Simulation summary

- LiBeP in P4/nmm: derived from r2SCAN and from AFQMC on cohesion (with the RPA's size correction) AFQMC cohesive energy density 0.2744 eV/Å³
- Al3BN4 in Cm: derived from r2SCAN and from AFQMC on cohesion (with the RPA's size correction) AFQMC cohesive energy density 0.6283 eV/Å³
- BeGeP2 in I-42d: derived from r2SCAN and from AFQMC on cohesion (with the RPA's size correction) AFQMC cohesive energy density 0.2293 eV/Å³
- chalcopyrite MgSiAs2: derived from r2SCAN and from AFQMC on cohesion (with the RPA's size correction) AFQMC cohesive energy density 0.148 eV/Å³